Simulation summary

MACE-MPA-0 (machine-learned potential) run on cubic MgMnRhPt (F-43m) finished: softest optical mode frequency at q = 0 (negative if unstable) = 148.5 cm^-1
MACE-MPA-0 (machine-learned potential) run on monoclinic RhCu4Al5 (C2/m) finished: softest optical mode frequency at q = 0 (negative if unstable) = 90.10 cm^-1